r²SCAN gives ReZn (R-3m) a net magnetic moment of 0.00 μB/atom.
r²SCAN predicts that Ti3MnC3N (Pm-3m) has a net magnetic moment of 0.37 μB/atom.
r²SCAN+rVV10 predicts that SnGe5Te3 (P3m1) has a net magnetic moment of 0.00 μB/atom.
r²SCAN gives YPtCd2 (Fm-3m) a net magnetic moment of 0.00 μB/atom.
r²SCAN+rVV10 gives Li2SiTeO6 (P-31c) a net magnetic moment of 0.00 μB/atom.
r²SCAN+U predicts that MoF3 (Cmmm) has a net magnetic moment of 0.00 μB/atom.
r²SCAN+rVV10 gives Li2Zr6Ru3Cl6 (R-3) a net magnetic moment of 0.00 μB/atom.
r²SCAN gives La3MnO3NTe (P4/nmm) a net magnetic moment of 0.00 μB/atom.
r²SCAN gives SrB2C2 (P4/mbm) a net magnetic moment of 0.00 μB/atom.
r²SCAN predicts that InNbO3 (R3m) has a net magnetic moment of 0.00 μB/atom.
r²SCAN gives LaZnGa (P63/mmc) a net magnetic moment of 0.00 μB/atom.
r²SCAN predicts that PbSiAs2 (I-42d) has a net magnetic moment of 0.00 μB/atom.
r²SCAN gives HgCd(SCN)4 (I-4) a net magnetic moment of 0.00 μB/atom.
rev-vdW-DF2 predicts that Li2Ra2AcN3 (P3m1) has a net magnetic moment of 0.00 μB/atom.
r²SCANh predicts that La2ScGaO6 (P21/c) has a net magnetic moment of 0.00 μB/atom.
HSE predicts that Cu2SnCl6 (R-3) has a net magnetic moment of 0.00 μB/atom.
vdW-DF3-opt2 gives GeAs2Te4 (C2/m) a net magnetic moment of 0.00 μB/atom.
r²SCAN+rVV10 gives LuAcCl6 (P3) a net magnetic moment of 0.00 μB/atom.
r²SCAN predicts that ThPb (P-6m2) has a net magnetic moment of 0.00 μB/atom.
r²SCAN+U gives CoGeF8 (P21/c) (remark: the magnetic order is undecided) a net magnetic moment of 0.00 μB/atom.
r²SCAN gives LiLa2RuO6 (P42/n) a net magnetic moment of 0.00 μB/atom.
r²SCAN predicts that V2TcSi (Ama2) has a net magnetic moment of 0.00 μB/atom.
r²SCAN+rVV10 gives CsScF4 (P4/mbm) a net magnetic moment of 0.00 μB/atom.
r²SCAN gives SrLaMgTaO6 (C2/m) a net magnetic moment of 0.00 μB/atom.
r²SCAN predicts that ZrNb4Be2Si (I4/mcm) has a net magnetic moment of 0.00 μB/atom.
r²SCAN+rVV10 predicts that RbSrAs (Pnma) has a net magnetic moment of 0.00 μB/atom.
r²SCAN gives KBeAs (P63/mmc) a net magnetic moment of 0.00 μB/atom.
GGA-PBE gives LuVB4 (Cmmm) a net magnetic moment of 0.00 μB/atom.
r²SCAN predicts that Tl3Fe4F13 (I4/mmm) (remark: the magnetic order is undecided) has a net magnetic moment of 0.00 μB/atom.
r²SCAN predicts that Mg5Ir2Pt (P4/mmm) has a net magnetic moment of 0.00 μB/atom.
GGA-PBE gives CaYbTe2 (Pnma) a net magnetic moment of 0.00 μB/atom.
r²SCAN gives LaOF (Pnma) a net magnetic moment of 0.00 μB/atom.